According to GGA-PBEsol, Cu2IBr in P-4m2 has a max. Γ phonon freq. (computed cell) of 167.2 cm^-1 and a mixing energy relative to CuI and CuBr in the F-43m structure of 7.529 meV/atom. At the revPBE+D3(BJ) level, a Sb-for-Bi substitution (SbBi) in Li<sub>3</sub>Bi in P6<sub>3</sub>/mmc (1 in 6) (remark: doubtful: it includes the strain energy of another functional's geometry) shows an energy of substitution of -0.4 eV. At the r2SCAN+rVV10 level, ZnAlCrS<sub>4</sub> in Imma shows a calculated band gap of 1.5 eV. At the GGA-PBEsol level, a (100) slab of SrNi<sub>2</sub>Ge<sub>2</sub> in I4/mmm (8.4 Å film) shows a density of states N(E) averaged over approximately E<sub>F</sub> ± 0.2 eV of 0.590 states/eV per atom.